DFT results

Formula, Symmetry, Case, Functional, Remark, Result
V2TaSn, "Cmcm, No. 63", "-2.25% biaxial strain in the (001) plane, other dimensions held", r2SCAN, -, average distance from each atom to its closest neighbor 2.628 Å; minimum distance from Ta to its nearest neighbors 2.603 Å; maximum first-shell bond length around tantalum 3.316 Å
lithium hexafluorotantalate (LiTaF6), "C2/m, No. 12", on the lattice of LiVF6, r2SCAN, -, average distance from each atom to its closest neighbor 1.904 Å; mean distance d_avg of the 6 nearest atoms from the Ta site 1.900 Å
CoBi2O6, "P-31m, No. 162", -, r2SCAN, doubtful: two programs disagree under PBEsol, average distance from each atom to its closest neighbor 2.119 Å; minimum distance from O to its nearest neighbors 2.115 Å; maximum first-shell bond length around oxygen 2.131 Å
MgO, P63mc, on the lattice of ZnO, r2SCAN, -, average distance from each atom to its closest neighbor 1.969 Å; mean distance d_avg of the 4 nearest atoms from the Mg site 1.972 Å